r2SCAN meta-GGA run on ZrVSn (I4/mmm, No. 139) finished: magnetization M = 0.00 Bohr magnetons per atom
r2SCAN+rVV10 run on Li4CuAgSb2 (100) (P2/m, No. 10) finished: workfunction = 2.33 eV
r2SCAN meta-GGA run on Li3Pd2Tl4 (01-12) (P-3m1, No. 164) finished: workfunction = 3.62 eV
Boltzmann equation in r2SCAN run on Be2Sn2AsP3 (C2) finished: ratio of coherence conductivity κc to total lattice thermal conductivity κL at room temperature (BTE with the r2SCAN functional) = 0.15 %, κph anisotropy ratio (max/min, 300 K, r2SCAN-BTE) = 1.11, lattice contribution to the thermal conductivity along the least conducting axis at room temperature, calculated by solving the BTE with the r²SCAN functional = 26.57 W/(m K), average relative linewidth ⟨Γ/ω⟩ at room temperature from the r2SCAN phonon Boltzmann equation = 0.35 %, isotropic average of the lattice thermal conductivity tensor at room temperature (Boltzmann transport, r2SCAN meta-GGA) = 27.73 W/(m K)